compound	symmetry	theory	result
K3NaCr2Cl9	P-3m1	r2SCAN+U+rVV10	absolute value of eQV_zz/h at the chromium nucleus 20.1 MHz; Cr NQR frequency ν_NQR (highest line) 10.0 MHz
Hf2Ni9Cu	P4/mmm	r2SCAN	D(E_F) 0.54 per eV per atom
ScHf2Zn2	Cmcm	r2SCAN	mean Sc Bader volume 12.4 Å³; mean Hf Bader volume 20.1 Å³; mean Zn Bader volume 21.0 Å³
BaAgInTe3	P21/m	r2SCAN+rVV10	Pugh's ductility index (B/G) 1.98; v_l 3.05 km/s; shear sound velocity 1.68 km/s; mean acoustic wave velocity 1.87 km/s; θ_Debye 175 K; minimum lattice thermal conductivity κ_min 0.35 W/m-K